DFT results

At the HSE06 on r²SCAN+rVV10 geometries level, a substrate-free ZrO2 film with a thickness of 8 cation layers, cut parallel to the (101) plane of the polar Pca21 crystal (polar axis c, with 1 × (Cl⁻ added on the positive face and H⁺ added on the negative face) per 37 Å² cell) (remark: not checked against measurements) shows an E_surf (mean of both faces, relative to the crystal and free HCl at 0 K) of 1.05 J m⁻², an E_rel w.r.t. monoclinic P21/c bulk and HCl(g) at 0 K of 365.3 meV per cation, a parent-crystal ΔE vs. bulk monoclinic (P21/c) of 62.7 meV per cation and a HCl uptake energy of the bare film, normalised to the number of charge pairs placed on its faces (negative if favourable) of -3.388 eV.

At the PBEsol on r²SCAN+rVV10 geometries level, a substrate-free HfO2 film with a thickness of 5 cation layers, cut parallel to the (100) plane of the polar Pca21 crystal (polar axis c, bare) (remark: not checked against measurements) shows an E_surf (mean of both faces) of 1.62 J m⁻², an energy difference E − E_m (m: bulk monoclinic P21/c phase) of 570.9 meV per cation, a parent-crystal ΔE vs. bulk monoclinic (P21/c) of 60.0 meV per cation and a size of the vacuum-level shift from one face to the other of 0.01 eV.